Computed values

PBEsol predicts that IrMoRu5W (Amm2, no. 38) has an average volume per atom of 13.9 Å3/atom.
r2SCAN predicts that cubic diamond (C) (+1.2% uniaxial strain along [111]) has a computed energy gap of 4.29 eV. In experiments on unstrained C (diamond, Fd-3m), the band gap is 5.5 eV (298 K).
r2SCAN gives GePtSr2 (Amm2, no. 38) an electronic DOS in a window of about ±0.2 eV centered on the Fermi energy of 0.518 states/eV per atom, a mean Fermi speed of 3.716 10⁵ m/s, an orientationally averaged unscreened plasma frequency of 2.962 eV and a direction-averaged ρλ of 27.71 10⁻¹⁶ Ω m².
DD-r2SCANH predicts that B2CS (I-42d) has a computed Eg^dir of 2.419 eV.
HSE06 gives AuCa2P2Pt (P-6m2, no. 187) (+4.5% biaxial strain in the (001) plane) (remark: without LO-TO splitting) a highest phonon wavenumber at q = 0 (without LO–TO splitting) of 299 cm^-1.
PBEsol gives LuAg2 (I4/mmm) an electronic DOS in a window of about ±0.2 eV centered on the Fermi energy of 0.340 states/eV per atom, a mean Fermi speed of 6.657 10⁵ m/s, an orientationally averaged unscreened plasma frequency of 4.964 eV, a Drude plasma frequency for light polarized in the basal plane of 5.141 eV, an intraband plasma energy for polarisation parallel to the c axis of 4.590 eV and a direction-averaged ρλ of 15.75 10⁻¹⁶ Ω m².
r2SCAN predicts that Ni2AuAg (Fm-3m) has an electronic DOS in a window of about ±0.2 eV centered on the Fermi energy of 1.090 states/eV per atom, a mean Fermi speed of 2.509 10⁵ m/s, a spin polarization ratio near the Fermi energy of -69.03 % and a max. atomic spin moment ms of 0.421 μB.
vdW-DF-cx predicts that Cd6HgTe7 (R3m, no. 160) (remark: doubtful: it includes the strain energy of another functional's geometry) has a heat of formation of -0.29 eV per atom.
MACE-MPA-0 (machine-learned potential) gives CuHgTi2 (P4/mmm, no. 123) a highest Γ-point phonon frequency of the simulation cell of 260.1 cm^-1 and a mixing energy relative to TiHg and TiCu in the P4/mmm structure of 20.39 meV atom⁻¹.
LDA gives AlLaO3 (Imma, no. 74) (remark: doubtful: it includes the strain energy of another functional's geometry) a heat of formation of -3.78 eV per atom. In the lab, La2Al2O6 (R-3c) shows a formation enthalpy of -3588 kJ/mol (298 K).
PBEsol gives ZnAlNO (Pca21) an average volume per atom of 11.0 Å3/atom.
HSEsol predicts that AuBrRb2 (Fm-3m, no. 225) (on the lattice of Cs2AuBr) has a computed energy gap of 3.57 eV.
r2SCAN predicts that Fe7Ni (R-3m, no. 166) has a lowest zone-center optical phonon frequency (negative if imaginary) of 159.2 cm^-1.
MACE-MPA-0 (machine-learned potential) gives GeNi2Zr (P6_3/mmc, no. 194) a Hill-averaged shear modulus GH of 81.56 GPa, a VRH Young's modulus of 210.8 GPa, an elastic stiffness coefficient c11 of 286.6 GPa, an elastic stiffness coefficient c12 of 143.7 GPa, an elastic stiffness coefficient c13 of 89.77 GPa and an elastic stiffness coefficient c33 of 304.2 GPa.
r2SCAN predicts that L12 Pd3Ti (Pm-3m, no. 221) has an electron-phonon resistivity at 300 K of 12.9 uOhm cm.
r2SCAN predicts that F6LiRbTi (P312, no. 149) has an average volume per atom of 15.9 Å3/atom.
LDA predicts that Ru2Ga2Ge (P-3m1) has an electronic DOS in a window of about ±0.2 eV centered on the Fermi energy of 0.502 states/eV per atom.
HSE06 predicts that CaSe2 (C2/c) has a mass density of 4.208 g/cm^3, a mean nearest-neighbor separation of 2.615 Å, a unit-cell parameter a of 9.435 Å, a b lattice parameter of 4.545 Å, a unit-cell parameter c of 8.464 Å and a β (conventional cell) of 120.6 °.
r2SCAN gives AuHf4Ir (P4/mmm, no. 123) (+3% uniaxial strain along [001]) (remark: without LO-TO splitting) a highest phonon wavenumber at q = 0 (without LO–TO splitting) of 177 cm^-1.
PET-MAD-S 1.6+D3(BJ) (machine-learned potential) gives MgO6Sr5 (C2/m, no. 12) (+3% biaxial strain in the (100) plane) an average volume per atom of 16.3 Å3/atom.
PBEsol predicts that CdF6Tl2Zn (P4/mmm, no. 123) (at 8 GPa) has an average volume per atom of 14.2 Å3/atom.
MACE-MPA-0 (machine-learned potential) predicts that LaEr2NC2 (P-3m1) has a lowest zone-center optical phonon frequency (negative if imaginary) of 28.73 cm^-1.
r2SCAN gives B2FeRe (Amm2, no. 38) a lowest zone-center optical phonon frequency (negative if imaginary) of 169.2 cm^-1.
PBEsol predicts that FePt5 (Cmmm, no. 65) has a net spin moment of 0.75 μB per atom.
HSE06 gives Li2CdGeSe2Te2 (Fmm2) (+2% biaxial strain in the (010) plane, other dimensions held) a mean nearest-neighbor separation of 2.538 Å, a minimum first-shell distance around Cd of 2.776 Å and a first-shell Cd bond distance (max.) of 2.834 Å.
r2SCAN gives HgInPTe (R3m, no. 160) (+1.5% biaxial strain in the (10-10) plane) a lowest zone-center optical phonon frequency (negative if imaginary) of 29.72 cm^-1.
PBEsol predicts that Ga2N2Ti5Zr (Amm2, no. 38) has an average volume per atom of 13.9 Å3/atom.
PBEsol+D3 predicts that Ga2InP3 (I-4m2, no. 119) (+1.2% biaxial strain in the (001) plane) has an average volume per atom of 22.0 Å3/atom.
r2SCAN gives AlGa2NP2 (I-4m2, no. 119) (-1.2% biaxial strain in the (001) plane) an out-of-plane strain ε⊥ for the (001) orientation of 1.144 %.
PET-OMat-S (machine-learned potential) gives Cd3Mg2S3Se2 (Cm, no. 8) an aggregate shear-wave velocity VS of 2.061 km s⁻¹ and a ΘD (elastic) of 231.7 K.
PBEsol predicts that HfN6Zr5 (P-6m2, no. 187) has an elastic stiffness coefficient c33 of 546.2 GPa, an elastic stiffness coefficient c44 of 126.1 GPa, a ν (Hill average) of 0.251, a longitudinal sound velocity vl (polycrystalline) of 7.523 km s⁻¹, an aggregate shear-wave velocity VS of 4.340 km s⁻¹ and a ΘD (elastic) of 631.6 K.
PBEsol predicts that BaCaCu4N2Si4 (Cmmm, no. 65) has a heat of formation of -0.52 eV per atom.